PBEsol gives I substituting for S (site 4 of 7) in CdZn6S7 (R3m) (1 in 21) a substitution energy E_sub of 2.4 eV.

r2SCAN gives substitutional Mn on the Mo site (Mn(Mo)) in Ti2MoPd (P4/mmm, no. 123) (1/8 substitution) a substitution energy E_sub of 0.2 eV.

PET-OMat-S+D3(BJ) (machine-learned potential) predicts that substitutional Ti on the Al site (Ti(Al)) (next to 1 Cl) in ordered AlTeCl0.5I0.5 (Cm, no. 8) (1/12 substitution) has a substitution energy E_sub of 0.3 eV.

r2SCAN gives substitutional Sc on the Ta site (Sc(Ta)) in Ta3Ni (Pm-3n, no. 223) (1/24 substitution) a substitution energy E_sub of 0.2 eV.

LDA predicts that substitutional Si on the C site (Si(C)) in Ti2TlC MAX phase (1/8 substitution) (remark: doubtful: it includes the strain energy of another functional's geometry) has a substitution energy E_sub of 3.0 eV.

PBEsol gives H substituting for O in SrSiO3 (Pm-3m) (1 in 24) a substitution energy E_sub of 5.7 eV.

LDA predicts that substitutional N on the C site (N(C)) in YScCS (R3m, no. 160) (1/13 substitution) (remark: doubtful: it includes the strain energy of another functional's geometry) has a substitution energy E_sub of -3.8 eV.

LDA gives substitutional Re on the Al site (Re(Al)) in zinc blende AlSb (1/16 substitution) a substitution energy E_sub of 4.0 eV.

PBEsol predicts that substitutional Ge on the As site (Ge(As)) (site 1 of 2) in ordered LaAs0.8Sb0.2 (Immm, no. 71) (1/12 substitution) (remark: doubtful: it relaxed to a cell whose proportions differ from the given one's by over 8%) has a substitution energy E_sub of 2.0 eV.

PBEsol predicts that substitutional W on the Cr site (W(Cr)) in MoCr4Pt (F-43m, no. 216) (1/16 substitution) has a substitution energy E_sub of 0.7 eV.

HSE06 predicts that substitutional Sc on the Hf site (Sc(Hf)) (site 2 of 3) in Hf3TaAl2C2 (P3m1, no. 156) (1/12 substitution) has a substitution energy E_sub of 0.5 eV.

HSE06 predicts that substitutional Ru on the Ti site (Ru(Ti)) in Ti2C (I4_1/amd, no. 141) (1/16 substitution) (remark: doubtful: it includes the strain energy of another functional's geometry) has a substitution energy E_sub of 1.6 eV.

rVV10 predicts that Bi substituting for In (site 1 of 2) in In3Te4 (R-3m) (1 in 12) has a substitution energy E_sub of 0.3 eV.

r2SCAN gives substitutional Se on the As site (Se(As)) (site 1 of 3) in ordered In0.625Al0.375P0.625As0.375 (P3m1, no. 156) (1/9 substitution) a substitution energy E_sub of 0.4 eV.

HSE06 predicts that substitutional Mo on the Ti site (Mo(Ti)) in SrTiIr (P4/nmm, no. 129) (1/8 substitution) (remark: doubtful: it includes the strain energy of another functional's geometry) has a substitution energy E_sub of 1.8 eV.

HSE06 predicts that substitutional Y on the Sc site (Y(Sc)) in Sc2Ir6B (Fm-3m, no. 225) (1/8 substitution) has a substitution energy E_sub of 0.7 eV.

SG4 predicts that substitutional Re on the Mo site (Re(Mo)) (6-fold site) in Mo3C2Si (P6_3/mmc, no. 194) (1/24 substitution) (remark: doubtful: it includes the strain energy of another functional's geometry) has a substitution energy E_sub of 1.6 eV.

MACE-MPA-0 (machine-learned potential) gives substitutional Rb on the Ba site (Rb(Ba)) (site 2 of 2) in BaTiO3 (C222_1, no. 20) (1/6 substitution) a substitution energy E_sub of 3.7 eV.

MACE-MPA-0 (machine-learned potential) gives Sc substituting for Ta (site 2 of 2) in Ta2NbWS8 (P3m1) (1 in 6) (remark: doubtful: it includes the strain energy of another functional's geometry) a substitution energy E_sub of -0.4 eV.

OFR2 predicts that Ta substituting for Ti in TiNbCo4Al2 (P-4m2) (1 in 4) (remark: doubtful: it includes the strain energy of another functional's geometry) has a substitution energy E_sub of 0.7 eV.

HSE06 predicts that substitutional Mn on the Cu site (Mn(Cu)) in Mg4AuCu (I422, no. 97) (1/4 substitution) (remark: doubtful: it includes the strain energy of another functional's geometry) has a substitution energy E_sub of 0.8 eV.

PET-OMat-S (machine-learned potential) predicts that substitutional Hg on the Zn site (Hg(Zn)) (site 1 of 5) in MgZn5SeTe5 (P1, no. 1) (1/10 substitution) has a substitution energy E_sub of 0.8 eV.

HSE06 gives substitutional H on the O site (H(O)) in α-AgAlO2 (1/14 substitution) a substitution energy E_sub of 4.8 eV.

r²SCAN+rVV10 gives substitutional P on the Se site (P(Se)) in B4 MgSe (1/24 substitution) (remark: doubtful: it includes the strain energy of another functional's geometry) a substitution energy E_sub of 3.2 eV.